Calculated properties

formula; space group; system; theory; result
Co₂AlSi₂ (cobalt aluminum silicide); P3̄m1, no. 164; (0001)-oriented surface, slab: large; BEEF-vdW, on RPBE's structures; "adsorption energy of COOH by BEEF-vdW -0.88 eV; adsorption energy of HCOO by BEEF-vdW -1.20 eV; adsorption energy of COOH less that of HCOO by BEEF-vdW 0.31 eV"
Al2 As1 C1 Co4; P4mm, no. 99; (001)-oriented surface, slab: large; BEEF-vdW, on RPBE's structures; "adsorption energy of COOH by BEEF-vdW -0.67 eV; adsorption energy of HCOO by BEEF-vdW -0.33 eV; adsorption energy of COOH less that of HCOO by BEEF-vdW -0.34 eV"
AuAs; P42/mmc; (102) surface, slab: large; BEEF-vdW, on RPBE's structures; adsorption energy of COOH by BEEF-vdW -0.38 eV